Calculated properties

With HSE06 hybrid DFT, we obtain for B on C's site with added H near the interface of SiO2 on the polar faces of 4H-SiC (1.3 Å into the 4H-SiC from interface 1, the Si face, (0001), of 4H-SiC against SiO2) (remark: one site in one model; one charge is only metastable; includes a wider rearrangement of the stack; its depth differs with its charge; this method missed its lab check) a trap energy E_T − E_V for the +2/+1 transition, with E_V of 4H-SiC of -1.28 eV.